DFT results

compound & symmetry & functional & remark & result \\
\hline
AlGa2InSb4 & Amm2, no. 38 & PET-OMat-S (machine-learned potential) & - & atomic volume 31.7 A^3/atom \\
AgGeP & R3m & PET-OMAD-S (machine-learned potential) & without LO-TO splitting & highest-frequency Γ mode without LO–TO splitting 320 cm⁻¹ \\